* Ga3O7V [R3m, rhombohedral], +1% (11-20) biaxial strain: GFN1-xTB (tight binding) energy relative to the unstrained cell 1.280 meV/atom, mean in-plane stress, positive in tension 1.730 GPa
* ordered CoNiAs0.5P0.5 [Imma, orthorhombic]: HSE06 theoretical band gap 0.0 eV
* LaO6Ra2Ru [Fm-3m, cubic]: PBEsol (remark: not the ground state) longitudinal speed of sound in a polycrystal 5.036 km/s, transverse speed of sound in a polycrystal 2.620 km/s, elastic Debye temperature 347.8 K
* CdN2Ti [R-3m, rhombohedral]: PBEsol bulk modulus 206 GPa